Calculations on the etch step (*O)2SiF2 + H2O(g) → (*O)SiF2(OH) + *OH (H2O breaking the Si-O back bond; once the site has reacted with 1 HF) on α-cristobalite SiO2(101) with 4.9 single silanols per nm² (1.63 nm² cell) with r2SCAN+rVV10 yield a Bader charge of the reacting Si atom at the transition state of 3.38 e and a Bader charge of the reacting H atom at the transition state of 0.66 e.